Simulation summary

r²SCAN run on S-doped Σ3 (112)[1-10] symmetric tilt grain boundary in bcc Mo, 1 solute atom per 0.73 nm² (remark: not checked against measurements) finished: surface segregation energy from a substitutional site in bulk Mo, solute at its most stable site on either fracture surface (negative if bound) = -4.38 eV
PBEsol run on otherwise H-terminated Si(001)-2×1, band of the symmetric Si-H stretch of SiH3 bonded to Ge (mixed with the antisymmetric Si-H stretch of SiH3 bonded to Si; 2 modes per cell) at the reacting site after the step Si2H6(g) → SiH3* + SiH3* (at neighbouring atoms of two dimers in one row (bare Si and bare Ge)), supercell cross-section 2.4 nm² (remark: the product may have lower forms) finished: average bond length for the stretching mode = 1.499 Å
r2SCAN ΔSCF on r2SCAN+rVV10 geometries run on clean W(110), N atom (in C8H22MoN4; bonded to 2 C and Mo) of reacted Mo(NMe2)4 (split into C8H22MoN4 (on W) and 2 × H (on W)), coverage 0.88 × 10¹⁴ cm⁻² (remark: not checked against measurements; other products may be lower; a charge-transfer final state, so the main line may lie higher) finished: core-level N 1s binding-energy shift (relative to N bonded to 2 C and Mo in gaseous Mo(NMe2)4, after adding the adsorbate-free surface's work function) = -0.98 eV, final-state (screening) part of the N 1s shift (relative to N bonded to 2 C and Mo in gaseous Mo(NMe2)4, after adding the adsorbate-free surface's work function) = -2.18 eV
r2SCAN+rVV10 run on (Mg, Zr)-codoped w-AlN with Mg on 12.5% and Zr on 12.5% of cation sites, fully relaxed, single Al36Mg6Zr6N48 SQS finished: mean basal-plane Born effective charge of N (⊥ c) = -2.65 e, average cc component of the Born effective charge tensor of N = -2.84 e
HSE06 run on θ-aluminium oxide, O vacancy defect, charge -1, spin 1/2, on the O site with 3 Al at a mean 1.79 Å, about Cs symmetry, nucleus: O with 4 Al at 1.80 to 2.00 Å, 1.96 Å from the atom with the most spin finished: ¹⁷O isotropic hyperfine coupling constant = -3.81 MHz, axial component of the ¹⁷O hyperfine tensor, (A∥ − A_iso)/2 = -0.32 MHz, ¹⁷O C_Q = -1.04 MHz, EFG asymmetry parameter η = 0.22, local spin population from Voronoi analysis = 0.001 electrons, p-orbital spin population in the atom's PAW sphere = 0.001 electrons
rev-vdW-DF2 run on α-cristobalite SiO2(101) surface with 4.9 single silanol groups per nm², band of the bend of CH bonded to two C and Ru (mixed with the C-C stretch of CH bonded to two C and Ru; the highest in wavenumber of 5 such; 2 modes per cell) at the reacting site after the step O-H* + RuCp2 → O-Ru(C5H5)* + CpH, supercell cross-section 1.6 nm² (remark: not checked against measurements; the product may have lower forms) finished: infrared intensity per cell for polarization perpendicular to the surface = 0.7 km/mol
vdW-DF2 run on WCl5 adsorption complex on clean Ru(0001), intact molecule, surface coverage 0.99 nm^-2 (remark: at best metastable, as a reacted form is lower in r2SCAN+rVV10) finished: shortest W_ads–Ru_surf bond distance = 2.55 Å
r2SCAN-D4//PBE0-D3(BJ) run on gas-phase reaction vtms → Si(CH2)(CH3)(CHCH2) + CH4, vtms: vinyltrimethylsilane, SiC5H12 (remark: the same calculation in ωB97M-V missed its lab check on main-group barriers) finished: ΔH‡(298 K), single step = 350.0 kJ mol⁻¹
ωB97M-V//ωB97X-D3(BJ) run on gas-phase EI fragmentation pathway SiBrI2 + e⁻ → SiI2 + Br⁺ + 2e⁻ (remark: not checked against measurements) finished: E_th (thermochemical, 0 K) = 13.83 eV
r2SCAN+rVV10 run on Pca2₁ HfO2 with 6.25% Al on cation sites, compensated by vacancies on 1.56% of O sites, Hf30Al2O63 SQS supercell, one configuration, matched to the polar phase's (001) plane at -2% biaxial strain, own lowest-energy orientation finished: effective CN of Al = 5.1, average length of bonds to Al = 1.909 Å, effective CN of Hf = 6.6, average length of bonds to Hf = 2.122 Å, effective CN of O = 3.3, average length of bonds to O = 2.107 Å
RPBE run on pseudomorphic niobium on iridium (100) (remark: the same calculation in r2SCAN+rVV10 missed its lab check on wetting) finished: per-atom energy of deposited monolayer 1 relative to the unstrained bulk metal (negative if the film wets the substrate) = -0.45 eV, incremental formation energy per atom of layer 2 vs. unstrained bulk metal = -0.12 eV, incremental formation energy per atom of layer 3 vs. unstrained bulk metal = 0.19 eV, Δγ for the first monolayer, bulk-metal reference = -0.96 J/m², binding energy per atom of the first monolayer relative to free atoms (positive = bound) = 6.84 eV, burial energy per atom of the first monolayer, below the substrate's top layer = -0.82 eV
ωB97M-V//ωB97X-D3(BJ) run on gas-phase dissociation BCl3(NCMe) → BCl3 + MeCN, NCMe: acetonitrile (remark: not checked against measurements) finished: bond dissociation energy at 0 K = 0.31 eV